r²SCAN run on chalcopyrite silver selenogallate finished: cell length a = 6.009 angstrom, lattice parameter c = 11.01 angstrom, mass density = 5.604 g/cm^3, mean nearest-neighbor separation = 2.480 angstrom [experiment: a = 5.992, c = 10.886 Å (chalcopyrite), density = 5.71 g/cm³ (single crystal)]
r²SCAN run on tetragonal AgCuTa (P4/nmm), -1.5% uniaxial strain along [100] finished: V/N = 16 Å3/atom
SevenNet-0 (machine-learned potential) run on CoPd2Sb8 (P-1) (remark: doubtful: it relaxed to a cell whose proportions differ from the given one's by over 8%; without LO-TO splitting) finished: ω_max(Γ) = 194 cm⁻¹
HSE run on Mn3GaVSe8 (R3m) (remark: doubtful) finished: maximum atom-resolved spin moment = 3.502 μB
HSE run on tetragonal BeMnS2 (I-42d), at 3 GPa finished: photon energy at which the absorption coefficient reaches 10 μm⁻¹ = 4.218 eV, reflectance (589 nm) = 16.61 %, optical constant n at 589 nm = 2.376, extinction coefficient κ (λ = 589 nm) = 0.000, optical constant n at 193 nm = 2.812, extinction coefficient κ (λ = 193 nm) = 0.687
HSE run on tetragonal BaIrNa2O4 (I-4m2) finished: V/N = 16 Å3/atom
LDA run on orthorhombic CoNi3Si8 (Cmmm), +0.75% biaxial strain in the (010) plane finished: N(E) within ~0.4 eV of E_F = 0.204 states/eV per atom
LDA run on monoclinic NbPt2S4Te2 (C2/m) (remark: doubtful: it includes the strain energy of another functional's geometry) finished: enthalpy of formation = -0.5 eV atom⁻¹
rev-vdW-DF2 run on monoclinic SbSc3Se2Te4 (Pm) finished: effective mass of electrons = 0.64 m_0
PET-MAD-S 1.6 (machine-learned potential) run on Sc2BiSe (R3m) finished: enthalpy of formation = -1.3 eV atom⁻¹
GGA-PBEsol run on alpha-dimagnesium tricarbide, -2% biaxial strain in the (001) plane finished: V/N = 12 Å3/atom
EAM (force field) run on WMo4Ni (P3m1) finished: wavenumber of the lowest-lying optical phonon at the Brillouin zone centre (negative if imaginary) = 44.09 cm⁻¹
vdW-DF2 run on orthorhombic potassium metaniobate, at 7.5 GPa finished: effective mass of electrons = 0.47 m_0
HSE run on tetragonal CdMg2Zr (P4/mmm) finished: V/N = 21 Å3/atom
AM05 run on rhombohedral AuCa2IO2 (R-3m) (remark: doubtful: it includes the strain energy of another functional's geometry) finished: enthalpy of formation = -1.9 eV atom⁻¹
PET-OMat-S (machine-learned potential) run on trigonal GeC (germanium carbide) (P3m1), at 10 GPa (remark: without LO-TO splitting) finished: ω_max(Γ) = 800 cm⁻¹